First-principles data

| crystal | space group | system | method | result |
|---|---|---|---|---|
| NbPtSi | Pnma, orthorhombic | Co_{Pt}, dopant: Co, 25% | LDA | DOS within ~0.4 eV of EF 0.575 states/eV per atom |
| Fe4TiSi3 | P4/mmm, tetragonal | As_{Si} (site 1 of 3), 1 out of 12 | r2SCAN | unit cell dimension a 3.942 Å; lattice parameter c 5.551 Å; average distance from the impurity site to the 8 nearest atoms 2.387 Å; change in cell volume per atom 0.883 % |
| Y2Ru2BSi2 | C2/m | Cl substituting for B, 1 in 4 | PET-MAD-S 1.6 (machine-learned potential) | substitution energy E_sub 0.5 eV |
| (001) Ti2Co7 surface | Fmmm, orthorhombic | thickness t = 5.8 Å | EAM (force field) | specific surface energy 1.7 J m-2 |
| CoNi3Cu2 | P4mm | (110) surface, 5.2 Å film | LDA | work function Φ 5.0 eV |
| (11-20) ZnO surface | R3m, rhombohedral | thickness t = 8.1 Å | r2SCAN | specific surface energy 1.2 J m-2 |
| (100) La2NiAl4Ge2 surface | I4/mmm, tetragonal | thickness t = 8.5 Å | HSE06 | work function Φ 3.5 eV |
| (11-20) MgLaPd2 surface | R-3m, rhombohedral | thickness t = 9.0 Å | optB88-vdW | DOS within ~0.2 eV of EF 0.608 states/eV per atom |